Calculated properties

compound; symmetry; case; method; remark; result
HfZrO4; Pc; F on O's site next to Ti on Hf's site, polar orthorhombic phase, Hf and Zr in alternate (001) planes, charge +2, spin 1/2, on the O site with 1 Hf and 2 Zr at a mean 2.11 Å, about C1 symmetry, nucleus: Ti with 6 O at 1.88 to 2.11 Å and 1 F at 2.44 Å, part of the defect, 2.1 Å from the atom with the most spin; DD-PBE0 on HSE06 geometries; -; Voronoi spin population of the atom -0.037 electrons
2H-WS₂; #194; N at the S position neighboring Ta at the W position, 2H structure with measured lattice constants, Cs-symmetric defect in charge state 0; RPBE; -; average distance between the defect N atom and 2 neighboring W atoms 2.005 Å
Ru; #194; brittle cleavage along a (0001) sheet of Ta solutes occupying Ru lattice sites, Γ_Ta = 3.95 nm⁻² (1 per 4 primitive 2D cells), cell charge q = 0, cleaved between atomic planes spaced by 2.13 Å; RPBE on rescaled r²SCAN geometries; the same calculation in r2SCAN missed its lab check; "change in relaxed work of separation per Ta atom (bulk-to-surface segregation energy, negative if embrittling) -0.02 eV; relaxed (W_sep − W_sep,pure)/W_sep,pure -0.3 %"
W; Im-3m; step along [1-10] on the (110) surface, unreconstructed, one layer high; LDA on rescaled PBEsol geometries; "not checked against measurements; not resolved from the numerical error"; step-step interaction coefficient A (energy per unit length A/w², terrace width w) -209 meV Å
chlorine substituting for oxygen in amorphous indium zinc oxide with In:Zn = 1:1; -; O site, d(In–O) = 2.08, 2.12, 2.15 Å in the defect-free cell, E_F = E_CBM, chemical potentials from ½Cl₂ and ½O₂; HSE06 (relaxed in HSE06); "a learned potential made the glass; not checked against measurements; one site in one model; may include the glass's own relaxation; includes a lasting rearrangement of the glass"; ΔE_f (charge +1) 1.05 eV
gas-phase conversion of RuF₅ to Ru(SiCl₃)F₄ via silylation by SiHCl₃ with release of HF; -; -; ωB97X-D3(BJ); a species has a lower, rearranged form; "ΔS_rxn at 298 K and 1 bar -19.0 J/(mol K); ZPE contribution to the enthalpy of reaction -2.6 kJ/mol"
NiAl (CsCl prototype) with Al replaced by Co at the Σ5 [001](210) STGB; -; with 5.45 solute atoms per square nanometre; LDA + Landauer transport; "the same calculation in r2SCAN missed its lab check on pure metals' clean boundaries; what a magnetic solute adds depends strongly on the functional; may not be converged"; "solute-induced increase in specific grain boundary resistance 0.421 fΩ m²; RA product 1.19 fΩ m²; electron reflection coefficient R (mean) 55.0 %; specific Landauer conductance (per unit area) 0.4605 ×10¹⁵ S/m²"
non-crystalline Al₂O₃ layer over a non-crystalline InGaZn₄O₇ underlayer; -; "O atom (bonded to 3 Al at 1.83 Å; 2.5 Å from the defect's centre; 5.0 Å into the amorphous Al2O3 from the interface) at an O vacancy with added N (charge -1; 5.3 Å into the amorphous Al2O3 from the interface) in a stack"; HSE06 ΔSCF; "atoms' shifts narrowly missed their lab check; one small model of the interface"; ΔBE(O 1s) vs. the interior mean of defect-free amorphous Al₂O₃ -1.58 eV
gas-phase conversion of W(CH₃)₆ to W(SiH₃)(CH₃)₅ via silylation by SiH₄ with release of CH₄; -; -; ωB97M-V//ωB97X-D3(BJ); not checked against measurements; "heat of reaction ΔH at 298 K -59.2 kJ/mol; reaction Gibbs energy Δ_rG at 100 °C and 1 bar -61.1 kJ/mol; reaction Gibbs energy Δ_rG at 200 °C and 1 bar -61.6 kJ/mol; reaction Gibbs energy Δ_rG at 300 °C and 1 bar -62.0 kJ/mol; reaction Gibbs energy Δ_rG at 400 °C and 1 bar -62.4 kJ/mol"
reactant complex of the gas-phase abstraction Pt(CH3)3Cp + Cl → Pt(CH2)(CH3)2Cp + HCl; -; spin multiplicity 2; ωB97X-D3(BJ); -; "entropy minus the summed entropies of the isolated reactants, all at 1 bar and 298 K -116.3 J/(mol K); Pt–Cl bond length (additional bond between the reactants) 2.39 Å; MBO(Pt–Cl) for the additional bond between reactants 1 and 2 0.68; net charge of the first reactant fragment from Hirshfeld population analysis 0.41 e; net unpaired spin population on the atoms from the first reactant 1.00"
bcc Mo Σ11 (332)[11̄0] symmetric tilt grain boundary containing Ni; -; solute on the Mo site 0.7 Å away from the interface plane, boundary area of 0.93 nm² per solute atom; DFT (r2SCAN); this method missed its lab check; solute binding energy relative to a substitutional site in bulk Mo, negative if bound -1.54 eV
bare GaAs(110); -; Si atom (bonded to 2 N and 2 C) of intact adsorbed SiMe2(NMe2)2, coverage 0.74 per nm²; r²SCAN ΔSCF on r²SCAN+rVV10 geometries; its lab check passed, but had no case like this; Si 2p3/2 core ionization energy (relative to the vacuum level of the surface with no adsorbate, calibrated using one experimental peak) 106.45 eV
the reaction Rh(CH2CHCH2)3(g) + Al(CH3)3(g) → RhAl(s) + 5/2 CH3CHCH2(g) + 9/4 C2H4(g); -; -; CCSD(T) with measured sublimation enthalpies and rev-vdW-DF2's formation energy of the solid; -; enthalpy of reaction at 298 K -2.39 eV
dissociation of adsorbed Rh(CH₂CHCH₂)(CO)₂ into adsorbed Rh(CH₂CHCH)(CO)₂ and H on O-precovered Rh(111) (7.9 O atoms per nm²); -; 1.01 nm² of surface per periodic cell; RPBE//rev-vdW-DF2; "the layer rearranges into a higher form than its reference, and a lower one may exist; the barrier may be too high, as the path starts above the reactants' lowest state; the search may have missed a lower arrangement of the layer"; activation barrier relative to the adsorbed reactant 1.78 eV
hydroxylated m-ZrO₂(001) at a bridging OH coverage of 7.5 nm⁻²; -; "surface O atom (bonded to H and 2 Zr; accepting an H bond from O, donating an H bond to O; 0.2 Å below the adsorbate-free surface's top heavy atom) beside reacted acetylacetone (enol) (split into C5H7O2 (on Zr) and H (on O)), surface coverage 0.93 nm⁻²"; r²SCAN+rVV10; other products may be lower; "O–H bond length 1.01 Å; length of the shortest oxygen–zirconium bond 2.14 Å; max. O-Zr bond distance 2.15 Å; H-to-acceptor distance in the hydrogen bond received from oxygen 1.76 Å; H···A contact length of the donated hydrogen bond (A = O) 1.60 Å"
amorphous In-Ga oxide (In:Ga = 3:1); -; "O atom (bonded to 4 In; 2.93 Å from the defect) at interstitial H (charge -1; as H on metal; nearest metals In at 1.8 Å, In at 1.9 Å, In at 3.0 Å, In at 3.1 Å and In at 3.1 Å)"; LAK on r²SCAN geometries; "such values missed their lab check; a learned potential made the glass; usually not the lowest form at this charge"; C_Q (e²qQ/h) of ¹⁷O -1.83 MHz